Simulation summary

| compound | system | functional | remark | result |
|---|---|---|---|---|
| the reaction CHCHCHCHCH* → CHCHCHCHC* + H* on Rh(111) | - | harmonic transition-state theory on rev-vdW-DF2 | this method missed its lab check on barriers | log10 k_fwd (s⁻¹) at 200 °C 10.6; log10 k_fwd (s⁻¹) at 300 °C 11.0; log10 k_fwd (s⁻¹) at 400 °C 11.4; lg(k_rev/s⁻¹) at 300 °C, site-normalised, unit coverages 8.1 |
| reaction Ru(C6H6)(chd)* + O* → Ru(chd)* + cyclo[CH(O)CHCHCHCHCH]* on Ru(10-15) | chd: 1,3-cyclohexadiene | harmonic transition-state theory on r2SCAN+rVV10//rev-vdW-DF2 | the same calculation in rev-vdW-DF2 missed its lab check on barriers; an earlier saddle may be higher | log10 of the forward rate coefficient in s⁻¹ per surface site at 200 °C, for unit coverages of the reactants -13.4; log10 of the forward rate coefficient in s⁻¹ per surface site at 300 °C, for unit coverages of the reactants -8.7; log10 of the forward rate coefficient in s⁻¹ per surface site at 400 °C, for unit coverages of the reactants -5.5; lg(k_rev/s⁻¹) at 300 °C, site-normalised, unit coverages -12.7 |
| CH₂CCH(ads) → CH₂CC(ads) + H(ads) on IrAl(110) with mixed Al/Ir termination | - | harmonic transition-state theory on rev-vdW-DF2 | this method missed its lab check on barriers; a much lower path may exist | log10 k_fwd (s⁻¹) at 200 °C -0.4; log10 k_fwd (s⁻¹) at 300 °C 2.2; log10 k_fwd (s⁻¹) at 400 °C 3.9; lg(k_rev/s⁻¹) at 300 °C, site-normalised, unit coverages 5.3 |
| the reaction CH2N* → CH2* + N* on Ni(111) | - | harmonic transition-state theory on r2SCAN+rVV10//rev-vdW-DF2 | the same calculation in rev-vdW-DF2 missed its lab check on barriers | log10 k_fwd (s⁻¹) at 200 °C -2.8; log10 k_fwd (s⁻¹) at 300 °C 0.0; log10 k_fwd (s⁻¹) at 400 °C 1.9; lg(k_rev/s⁻¹) at 300 °C, site-normalised, unit coverages 3.2 |
| the reaction MoO2Br2* + Zn* → MoO2Br* + ZnBr* on Mo(110) precovered with 14.3 Zn per nm² | 1.12 nm² cell | harmonic transition-state theory on optB88-vdW//rev-vdW-DF2 | the same calculation in rev-vdW-DF2 missed its lab check on clean surfaces' barriers; the barrier may be too low, as DFT didn't follow the whole path; DFT didn't follow the whole path; may be too fast, as any rise to the separated fragments isn't counted | log10 of the forward rate coefficient in s⁻¹ per surface site at 200 °C, for unit coverages of the reactants 9.3; log10 of the forward rate coefficient in s⁻¹ per surface site at 300 °C, for unit coverages of the reactants 10.0; log10 of the forward rate coefficient in s⁻¹ per surface site at 400 °C, for unit coverages of the reactants 10.4 |
| the reaction Ta(CH3CH(CH2)CH3)I4* → Ta(CH3C(CH2)CH3)I4* + H* on Al-terminated Al3Ta(110) | - | harmonic transition-state theory on optB88-vdW//rev-vdW-DF2 | the same calculation in rev-vdW-DF2 missed its lab check on barriers | log10 k_fwd (s⁻¹) at 200 °C 1.6; log10 k_fwd (s⁻¹) at 300 °C 3.6; log10 k_fwd (s⁻¹) at 400 °C 5.1; lg(k_rev/s⁻¹) at 300 °C, site-normalised, unit coverages 8.8 |
| the reaction Co(CH3CH(CH3)NCHCHNC(CH3)CH3)* → Co* + CH3CH(CH3)NCHCHNC(CH3)CH3* on Al/Co-terminated CoAl(110) | - | harmonic transition-state theory on RPBE//rev-vdW-DF2 | the saddle has no imaginary mode on a rigid slab; may include the slab's own magnetism; the program warned about an electronic state | log10 k_fwd (s⁻¹) at 200 °C 0.7; log10 k_fwd (s⁻¹) at 300 °C 2.8; log10 k_fwd (s⁻¹) at 400 °C 4.3 |
| Ti(NH₃)Br₂(ads) → Ti(NH₂)Br₂(ads) + H(ads) on TiN(100) with mixed N/Ti termination | - | harmonic transition-state theory on RPBE//rev-vdW-DF2 | - | log10 k_fwd (s⁻¹) at 200 °C 4.7; log10 k_fwd (s⁻¹) at 300 °C 5.9; log10 k_fwd (s⁻¹) at 400 °C 6.9; lg(k_rev/s⁻¹) at 300 °C, site-normalised, unit coverages 3.0 |
| reaction Cu(dmap)2* → Cu(CH3N(CH3)CH2C(CH3)O)(dmap)* + H* on Al-terminated θ-CuAl2(001) precovered with 1.6 dmap per nm² | 1.83 nm² cell, dmap: 1-dimethylamino-2-propoxide | harmonic transition-state theory on RPBE//rev-vdW-DF2 | the layer rearranges into a higher form than its reference, and a lower one may exist; may be too fast, as any rise to the separated fragments isn't counted | log10 k_fwd (s⁻¹) at 200 °C 1.5; log10 k_fwd (s⁻¹) at 300 °C 3.6; log10 k_fwd (s⁻¹) at 400 °C 5.1; log10 γ (reaction probability per gas-phase collision with the surface, no blocking by the layer, 300 °C) -8.4 |
| bond cleavage in adsorbed SiIN(C(CH₃)(NCH(CH₃)₂))(CH(CH₃)₂) yielding the adsorbates SiN(C(CH₃)(NCH(CH₃)₂))(CH(CH₃)₂) and I on CoSi(100) with mixed Co/Si termination | - | harmonic transition-state theory on r2SCAN+rVV10//rev-vdW-DF2 | the same calculation in rev-vdW-DF2 missed its lab check on barriers; the slab's lower magnetic state isn't used | log10 k_fwd (s⁻¹) at 200 °C 11.0; log10 k_fwd (s⁻¹) at 300 °C 11.3; log10 k_fwd (s⁻¹) at 400 °C 11.6; lg(k_rev/s⁻¹) at 300 °C, site-normalised, unit coverages 11.6 |
| surface reaction CH₂CC(ads) → CHCC(ads) + H(ads) on C49-TiSi₂(021) with Si termination (lattice parameters a < c < b) | - | harmonic transition-state theory on RPBE//rev-vdW-DF2 | - | log10 k_fwd (s⁻¹) at 200 °C 3.8; log10 k_fwd (s⁻¹) at 300 °C 5.4; log10 k_fwd (s⁻¹) at 400 °C 6.5; lg(k_rev/s⁻¹) at 300 °C, site-normalised, unit coverages 4.2 |
| CH₃F(ads) → CH₃(ads) + F(ads) on Si-terminated NbSi₂(10-12) | - | harmonic transition-state theory on RPBE//rev-vdW-DF2 | a structure isn't fully relaxed; the reactant is unbound in this method, so this means little | log10 k_fwd (s⁻¹) at 200 °C 5.5; log10 k_fwd (s⁻¹) at 300 °C 6.9; log10 k_fwd (s⁻¹) at 400 °C 7.9 |
| the reaction Al(iPr-amd)(C2H5)2* → Al(C2H5)2* + iPr-amd* on Al/Ni-terminated NiAl(110) | iPr-amd: N,N'-diisopropylacetamidinate | harmonic transition-state theory on rev-vdW-DF2 | this method missed its lab check on barriers; a much lower path may exist; DFT didn't follow the whole path | log10 k_fwd (s⁻¹) at 200 °C -1.7; log10 k_fwd (s⁻¹) at 300 °C 0.3; log10 k_fwd (s⁻¹) at 400 °C 1.7; lg(k_rev/s⁻¹) at 300 °C, site-normalised, unit coverages -2.0; log10 γ at 300 °C, γ = reaction probability per gas-surface collision -10.6 |
| decomposition of adsorbed HBr to Br and H adatoms over aluminum-terminated gamma-TiAl(110) | - | harmonic transition-state theory on r2SCAN+rVV10//rev-vdW-DF2 | the same calculation in rev-vdW-DF2 missed its lab check on barriers; the slab's lower magnetic state isn't used | log10 k_fwd (s⁻¹) at 200 °C 12.1; log10 k_fwd (s⁻¹) at 300 °C 12.1; log10 k_fwd (s⁻¹) at 400 °C 12.0; lg(k_rev/s⁻¹) at 300 °C, site-normalised, unit coverages -2.9; log10 γ at 300 °C, γ = reaction probability per gas-surface collision -0.3 |
| Pt(CH₂CHCH₂)₂* dissociation to Pt(CH₂CHCH₂)(CH₂CHCH)* + H* on Si-terminated PtSi(011) (cell axes ordered b < a < c) | - | harmonic transition-state theory on RPBE//rev-vdW-DF2 | the barrier may be too low, as DFT didn't follow the whole path | log10 k_fwd (s⁻¹) at 200 °C 3.9; log10 k_fwd (s⁻¹) at 300 °C 5.4; log10 k_fwd (s⁻¹) at 400 °C 6.4; lg(k_rev/s⁻¹) at 300 °C, site-normalised, unit coverages 3.6; log10 γ at 300 °C, γ = reaction probability per gas-surface collision 0.0 |
| reaction Al(CH3)(Cp)* → Al(Cp)* + CH3* on Al-terminated Al3Ti(110) | - | harmonic transition-state theory on r2SCAN+rVV10//rev-vdW-DF2 | the same calculation in rev-vdW-DF2 missed its lab check on barriers | log10 k_fwd (s⁻¹) at 200 °C 11.5; log10 k_fwd (s⁻¹) at 300 °C 11.7; log10 k_fwd (s⁻¹) at 400 °C 11.9; lg(k_rev/s⁻¹) at 300 °C, site-normalised, unit coverages 10.9 |
| the reaction CHOH* → CH* + OH* on Al/Sc-terminated Al3Sc(111) | - | harmonic transition-state theory on r2SCAN+rVV10//rev-vdW-DF2 | the same calculation in rev-vdW-DF2 missed its lab check on barriers | log10 k_fwd (s⁻¹) at 200 °C 8.8; log10 k_fwd (s⁻¹) at 300 °C 9.6; log10 k_fwd (s⁻¹) at 400 °C 10.2; lg(k_rev/s⁻¹) at 300 °C, site-normalised, unit coverages -4.7 |
| decomposition of the BF adsorbate to B and F adatoms on iridium (111) | - | harmonic transition-state theory on RPBE//rev-vdW-DF2 | - | log10 k_fwd (s⁻¹) at 200 °C -16.9; log10 k_fwd (s⁻¹) at 300 °C -11.8; log10 k_fwd (s⁻¹) at 400 °C -8.1; lg(k_rev/s⁻¹) at 300 °C, site-normalised, unit coverages 7.8 |
| reaction Ta(N(CH3)2)2(NH3)* → Ta(N(CH3)2)2* + NH3* on N-terminated ε-TaN(10-11) | - | harmonic transition-state theory on rev-vdW-DF2 | this method missed its lab check on barriers | log10 k_fwd (s⁻¹) at 200 °C 6.8; log10 k_fwd (s⁻¹) at 300 °C 8.1; log10 k_fwd (s⁻¹) at 400 °C 9.1; lg(k_rev/s⁻¹) at 300 °C, site-normalised, unit coverages 2.1 |
| CH₃NCH₂* → CH₃NCH* + H* on the Mo/Si-terminated (110) surface of tetragonal MoSi₂ | - | harmonic transition-state theory on rev-vdW-DF2 | this method missed its lab check on barriers | log10 k_fwd (s⁻¹) at 200 °C 8.3; log10 k_fwd (s⁻¹) at 300 °C 9.2; log10 k_fwd (s⁻¹) at 400 °C 9.8; lg(k_rev/s⁻¹) at 300 °C, site-normalised, unit coverages 7.0; log10 γ at 300 °C, γ = reaction probability per gas-surface collision 0.0 |
| the reaction SiI2N(C(CH3)(NCH3))(CH3)* → SiIN(C(CH3)(NCH3))(CH3)* + I* on Si-terminated NiSi2(111) | - | harmonic transition-state theory on r2SCAN+rVV10//rev-vdW-DF2 | the same calculation in rev-vdW-DF2 missed its lab check on barriers; no saddle was found on the path | log10 k_fwd (s⁻¹) at 200 °C 13.0; log10 k_fwd (s⁻¹) at 300 °C 13.1; log10 k_fwd (s⁻¹) at 400 °C 13.1; lg(k_rev/s⁻¹) at 300 °C, site-normalised, unit coverages 8.2 |
| reaction AlH(Cp)* → AlH* + (Cp)* on Al/Rh-terminated RhAl(110) | - | harmonic transition-state theory on r2SCAN+rVV10//rev-vdW-DF2 | the same calculation in rev-vdW-DF2 missed its lab check on barriers | log10 k_fwd (s⁻¹) at 200 °C 9.7; log10 k_fwd (s⁻¹) at 300 °C 10.3; log10 k_fwd (s⁻¹) at 400 °C 10.8; lg(k_rev/s⁻¹) at 300 °C, site-normalised, unit coverages 10.6 |
| surface reaction SiHCl* → SiCl* + H* on the Si-terminated MnP-type RhSi(011) surface (axes b < a < c) | - | harmonic transition-state theory on RPBE//rev-vdW-DF2 | - | log10 k_fwd (s⁻¹) at 200 °C 9.9; log10 k_fwd (s⁻¹) at 300 °C 10.5; log10 k_fwd (s⁻¹) at 400 °C 10.9; lg(k_rev/s⁻¹) at 300 °C, site-normalised, unit coverages 9.0 |
| cleavage of hydrogen from surface-bound (CH₃)₃CNH₂, with (CH₃)₃CNH and H both staying adsorbed, on tetragonal WSi₂(112) terminated by silicon | - | harmonic transition-state theory on RPBE//rev-vdW-DF2 | - | log10 k_fwd (s⁻¹) at 200 °C 3.7; log10 k_fwd (s⁻¹) at 300 °C 5.3; log10 k_fwd (s⁻¹) at 400 °C 6.5; lg(k_rev/s⁻¹) at 300 °C, site-normalised, unit coverages -0.6; log10 γ at 300 °C, γ = reaction probability per gas-surface collision -7.7 |
| CH₂C(O)CHNCH* → CH₂C(O)CHNC* + H* on Cu(111) | - | harmonic transition-state theory on optB88-vdW//rev-vdW-DF2 | the same calculation in rev-vdW-DF2 missed its lab check on barriers | log10 k_fwd (s⁻¹) at 200 °C 3.5; log10 k_fwd (s⁻¹) at 300 °C 5.1; log10 k_fwd (s⁻¹) at 400 °C 6.3; lg(k_rev/s⁻¹) at 300 °C, site-normalised, unit coverages 5.8 |
| the reaction CH2NH* → CH2* + NH* on Ru/Si-terminated CsCl-type RuSi(110) | - | harmonic transition-state theory on RPBE//rev-vdW-DF2 | - | log10 k_fwd (s⁻¹) at 200 °C -1.4; log10 k_fwd (s⁻¹) at 300 °C 1.3; log10 k_fwd (s⁻¹) at 400 °C 3.1; lg(k_rev/s⁻¹) at 300 °C, site-normalised, unit coverages 2.5; log10 γ at 300 °C, γ = reaction probability per gas-surface collision -14.0 |
| COOH* → COH* + O* on Pt(111) | - | harmonic transition-state theory on rev-vdW-DF2 | this method missed its lab check on barriers | log10 k_fwd (s⁻¹) at 200 °C -10.3; log10 k_fwd (s⁻¹) at 300 °C -6.3; log10 k_fwd (s⁻¹) at 400 °C -3.4; lg(k_rev/s⁻¹) at 300 °C, site-normalised, unit coverages -1.5 |
| the reaction SiH3OC(CH3)(CHC(CH3)(O))* → SiH2OC(CH3)(CHC(CH3)(O))* + H* on Co/Si-terminated CoSi2(110) | - | harmonic transition-state theory on optB88-vdW//rev-vdW-DF2 | the same calculation in rev-vdW-DF2 missed its lab check on barriers; a lower, chelated state may have been missed; it probably has a faster way to split | log10 k_fwd (s⁻¹) at 200 °C 9.1; log10 k_fwd (s⁻¹) at 300 °C 9.7; log10 k_fwd (s⁻¹) at 400 °C 10.1 |
| reaction WH2Cp2* + H* → WHCp2* + H2* on W(110) | - | harmonic transition-state theory on optB88-vdW//rev-vdW-DF2 | the same calculation in rev-vdW-DF2 missed its lab check on barriers; the barrier may be far too high, as the path may not begin at the reactant's lowest pose | log10 of the forward rate coefficient in s⁻¹ per surface site at 200 °C, for unit coverages of the reactants -42.5; log10 of the forward rate coefficient in s⁻¹ per surface site at 300 °C, for unit coverages of the reactants -32.4; log10 of the forward rate coefficient in s⁻¹ per surface site at 400 °C, for unit coverages of the reactants -25.2; lg(k_rev/s⁻¹) at 300 °C, site-normalised, unit coverages -25.9 |
| elementary step cyclo[CCHCH₂CH₂CHCH]* → cyclo[CCHCH₂CHCHCH]* + H* on the Co(0001) surface | - | harmonic transition-state theory on RPBE//rev-vdW-DF2 | - | log10 k_fwd (s⁻¹) at 200 °C 9.3; log10 k_fwd (s⁻¹) at 300 °C 9.9; log10 k_fwd (s⁻¹) at 400 °C 10.4; lg(k_rev/s⁻¹) at 300 °C, site-normalised, unit coverages 8.1 |